Calculated properties

- the aqueous cleavage of the Al-N bond of Al(OH)2(H2O)-NHAl(OH)2(H2O) (a cluster model of AlN) by HBr, 3 further explicit waters, etchant at 1 mol/L, its parts already together, a path on which the metal first binds the new group: LC-ωPBE-D3(BJ)/SMD//B3LYP-D4 (remark: this method missed its lab check; the metal has fewer neighbors than in many solids, so may react far more easily than its film; the metal may hold too few waters; ωB97M-V's barriers on metals are below measured ones; forms with a further bridge, which can be much lower, were left out) Gibbs energy barrier at 25 °C (largest rise from the reactants or any minimum reached first) 79.1 kJ/mol, log10 of the Eyring rate per bond in s⁻¹ (25 °C, 1 mol/L of preassociated etchant) -1.1
- α-alumina (R-3c, no. 167), tungsten interstitial, charge +2, spin 1, about S6 symmetry, nucleus: O with 4 Al at 1.86 to 1.97 Å, 4.26 Å from the atom with the most spin, mean of 6 alike: r2SCAN on HSE06 geometries (remark: in a test radical the isotropic part was over 25% off the all-electron value) isotropic ¹⁷O hyperfine coupling a -0.70 MHz, axial ¹⁷O hyperfine coupling b (A∥ = a + 2b) -0.25 MHz
- CO adsorbed on Co/Si-terminated CoSi(100) precovered with 3.4 CO per nm², 1.17 nm² cell: r2SCAN+rVV10//rev-vdW-DF2 (remark: the same calculation in rev-vdW-DF2 missed its lab check on clean surfaces; the slab's lower magnetic state isn't used) adsorption energy (negative if bound) -2.28 eV, change in adsorption energy from the clean surface (positive if weaker) -0.02 eV
- reaction Si2H6* → 2 SiH3* on Rh(111) precovered with 1.3 hfac per nm², 1.57 nm² cell, hfac: hexafluoroacetylacetonate: RPBE//rev-vdW-DF2 (remark: it may split as it lands; the path may rise further; only an estimate, as no saddle converged; further bonds break past the saddle; the reactant is unbound in this method, so this means little) activation barrier from the adsorbed reactant 0.43 eV
- amorphous InGaZnO4 surface carrying 6.9 × 10¹⁴ OH/cm², band of the bend of OH bonded to Ga and Mo (the higher in wavenumber of 2 such; one mode per cell) at the reacting site after the step O-H* + MoO2Cl2 → O-MoO2Cl* + HCl, slab model with a cell area of 1.2 nm²: r2SCAN+rVV10 (remark: such values missed their lab check in r2SCAN+rVV10; one small patch, and a learned potential made the glass; the product may have lower forms) harmonic wavenumber 893 cm-1, harmonic wavenumber with D in place of H 680 cm-1
- Cu diffusion along the symmetric tilt grain boundary of hcp Ru with boundary plane (20-21) and tilt axis [1-210]: r²SCAN (remark: this method missed its lab check) segregation energy from its most stable site in bulk Ru (negative if bound) -0.57 eV
- aqueous-phase Si–N bond scission by H3PO4 + H3O⁺ in the SiCN model cluster Si(CH3)(NH2)2-NHSiH3, 3 more waters included explicitly, 1 mol dm⁻³ etchant with its components already associated, proceeds associatively: LC-ωPBE-D3(BJ)/SMD//B3LYP-D4 (remark: this method missed its lab check; the change with temperature is unreliable; probably overstates the barrier, as another protonated group would leave first; ωB97M-V's Si-N barriers are far below those from measured etch rates) log10 of the Eyring rate per bond in s⁻¹ (80 °C, 1 mol/L of preassociated etchant) 5.9, log10 of the Eyring rate per bond in s⁻¹ (160 °C, 1 mol/L of preassociated etchant) 7.3
- HZO (Pc, no. 7), defect pair of fluorine incorporated on the oxygen sublattice and carbon incorporated on the oxygen sublattice, polar orthorhombic phase, Hf and Zr in alternate (001) planes, charge -2, spin 1/2, on the O site with 1 Hf and 2 Zr at a mean 2.11 Å and the O site with 2 Hf and 2 Zr at a mean 2.19 Å, about C1 symmetry, nucleus: Zr with 6 O at 2.11 to 2.43 Å and 1 F at 2.14 Å, with the most spin: DD-PBE0 on HSE06 geometries (remark: hardly checked against measurements for such a metal; much of the isotropic part may be the PAW potential's error; the isotropic part is numerically unsure by about 3 MHz; the orbital term is left out, and may be large; the isotropic part lacks core polarization) isotropic ⁹¹Zr hyperfine coupling a 81.2 MHz
- reaction SiH2I2* → SiH2I* + I* on Si-terminated NbSi2(10-12) precovered with 7.8 CH3O per nm², periodic surface cell of 1.53 square nanometres: rev-vdW-DF2 (remark: this method missed its lab check on clean surfaces' barriers; the saddle has no imaginary mode on a rigid slab; the surface itself rearranges; the layer rearranges into a higher form than its reference, and a lower one may exist; any barrier to entering the layer is left out) energy of the transition state relative to the gas-phase reactant 2.47 eV
- a-In-Ga-O (cation ratio In:Ga = 1:2), O atom (neighbours Ga at 1.83 Å (which has 4 O), In at 2.08 Å (5 O), In at 2.20 Å (6 O)), no defects, quench #3, broadening = 1 eV, energy calibrated to expt. ZnO peak: LAK with a full core hole on r2SCAN geometries (remark: not checked against measurements; a learned potential made the glass) peak cross-section of the O K-edge absorption (1st of 2 peaks) 0.85 Mb, peak cross-section of the O K-edge absorption (2nd of 2 peaks) 1.13 Mb
- silicon, defect pair of substitutional tellurium and substitutional aluminum, charge 0, spin 1/2, about C3v symmetry, nucleus: Si with 4 Si at 2.35 to 2.36 Å, 5.77 Å from the atom with the most spin, mean of 3 alike: r2SCAN on HSE06 geometries (remark: the cell is far too small for this state) net spin on the atom (in its Voronoi cell) 0.004 electrons
- amorphous-phase Ga2O3, O atom (neighbours Ga at 1.85 Å (which has 4 O), Ga at 1.89 Å (5 O), Ga at 1.92 Å (5 O)), no defects, quench #6, broadening = 1 eV, energy calibrated to expt. ZnO peak: LAK with a full core hole on r2SCAN geometries (remark: not checked against measurements; a learned potential made the glass) peak cross-section of the O K-edge absorption (1st of 4 peaks) 0.89 Mb, peak cross-section of the O K-edge absorption (2nd of 4 peaks) 0.78 Mb, peak cross-section of the O K-edge absorption (3rd of 4 peaks) 0.92 Mb, peak cross-section of the O K-edge absorption (4th of 4 peaks) 0.40 Mb
- F diffusion into the Si-terminated PtSi(011) surface, a, b, c labelled so that b < a < c, most weakly bound adatom of the F layer at 5.1 atoms per square nanometre (4 per cell), all other adatoms left adsorbed, from the lowest-energy site no deeper than 2.37 Å to the lowest-energy site between 2.37 and 4.73 Å deep: RPBE on rescaled rev-vdW-DF2 geometries (remark: not checked against measurements) overall barrier (without zero-point energy) 1.87 eV
- gaseous OsI4, name: osmium tetraiodide: G0W0@ωB97X-D3(BJ)//ωB97X-D3(BJ) (remark: not checked against measurements) binding energy of occupied level 7 (counted from the highest, with levels of like energy grouped) 21.2 eV, binding energy of occupied level 8 (counted from the highest, with levels of like energy grouped) 21.7 eV
- monoclinic As2Se3 (P21/c), interstitial Cr: r2SCAN+rVV10 with HSE06 band edges (remark: a lower state may be missing; a charge may not be stable) highest stable charge 3 e, lowest stable charge -3 e
- cubic Al2Sc (Fd-3m, no. 227), free-standing (100) nanofilm (thickness 1.07 nm), N = 11 layers, Al-terminated both sides, T = 300 K, current along the poorer-conducting in-plane <110> axis, resolved by projection on atomic spheres: r²SCAN share of the ballistic conductance (layer 1 from the top, Al) 6.9 %, share of the ballistic conductance (layer 2 from the top, Sc) 24.0 %, share of the ballistic conductance (layer 3 from the top, Al) 3.2 %, share of the ballistic conductance (layer 4 from the top, Sc) 14.6 %, share of the ballistic conductance (layer 5 from the top, Al) 3.3 %, share of the ballistic conductance (layer 6 from the top, Sc) 13.9 %
- 4H-SiC (P63mc) with Zn on 6.25% of the Si sites (3.0×10²¹ cm⁻³), periodic array of neutral dopants, site beside 4 C (hexagonal), at the undoped r2SCAN lattice, site symmetry 3m, no spin-orbit coupling: r²SCAN (remark: not checked against measurements; another form is close in energy, and other methods may prefer it; its carriers are neither clearly free nor bound; the valence band edge is ill-defined) shift on doping of the lowest level into which the valence band edge splits (majority spin) -0.253 eV, spectral weight of the lowest level into which the valence band edge splits (majority spin) 54 %, shift on doping of the second-lowest level into which the valence band edge splits (majority spin) 0.587 eV, spectral weight of the second-lowest level into which the valence band edge splits (majority spin) 38 %
- clean MgO(100), C atom (bonded to 2 C and F) of intact adsorbed hexafluorobutadiene, 0.71 nm⁻² coverage: r2SCAN ΔSCF on r2SCAN+rVV10 geometries (remark: not checked against measurements; at best metastable, as a reacted form is lower) core-level C 1s binding-energy shift (relative to C bonded to 2 C and F in gaseous C4F6) -2.62 eV, initial-state part of the C 1s shift (relative to C bonded to 2 C and F in gaseous C4F6) -1.68 eV, final-state (screening) part of the C 1s shift (relative to C bonded to 2 C and F in gaseous C4F6) -0.94 eV
- rearranged form of bare monoclinic ZrO2(001), after replacing 8.4 O per nm² by S, in-plane supercell area: 1.07 nm2: HSE06//r2SCAN+rVV10 (remark: a rebuilt layer, which a real surface needn't reach) highest occupied level of the slab's upper half (relative to vacuum) -7.52 eV, lowest unoccupied level of the slab's upper half (relative to vacuum) -4.76 eV
- rutile germanium dioxide, defect pair of a vacancy on the oxygen sublattice and silicon incorporated on the germanium sublattice, charge state +2, C_2v symmetry: RPBE at r2SCAN's lattice bond length Si-O (the shortest at the defect) 1.665 Å
- pristine (001) facet of m-HfO2, surface Hf atom (bonded to 6 O; 0.9 Å below the adsorbate-free surface's top heavy atom) beside reacted Si2H6 (split into H5Si2 (on Hf and O) and H (on Hf)), 0.95 nm⁻² coverage: HSE06 ΔSCF on r2SCAN+rVV10 geometries (remark: its lab check passed, but had no case like this; the surface is metastable, as it has a lower form; other products may be lower; less sure for a transition metal in a compound) core-level Hf 4f7/2 binding-energy shift (relative to the substrate's own line) -0.02 eV
- β-silicon nitride (P6_3/m, no. 176), defect pair of oxygen incorporated on the nitrogen sublattice and germanium incorporated on the silicon sublattice, lowest-energy configuration for each charge state: r²SCAN (remark: not checked against measurements) transition level above valence band (+1/-1) 2.28 eV, pressure coefficient of the transition level's height above the valence band (+1/-1) 4 meV/GPa, pressure coefficient of the transition level's depth below the conduction band (+1/-1) 10 meV/GPa
- α-Ga2O3 (R-3c) doped with Si on 6.25% of the Ga sites (2.6×10²¹ cm⁻³), regularly spaced neutral dopants, constrained to the pristine r2SCAN cell, no SO coupling: TASK on r2SCAN geometries (remark: not checked against measurements) Fermi level above the conduction band edge (undoped host with as many electrons in jellium) 1.740 eV
- tetragonal P4mm PbTiO3(001) ferroelectric capacitor with Rh(001) electrodes under short-circuit boundary conditions, film of 16 cation layers, bottom termination TiO2, top termination PbO, face-centred cubic Rh electrodes matched to the film lattice, ideal abrupt interfaces, single-domain, P directed away from the bottom interface, planes numbered from the bottom interface: r2SCAN+rVV10 (remark: not checked against measurements) mean cation Bader charge in cation plane 13 2.29 e, mean cation Bader charge in cation plane 14 1.43 e, mean cation Bader charge in cation plane 15 2.28 e, mean cation Bader charge in cation plane 16 1.06 e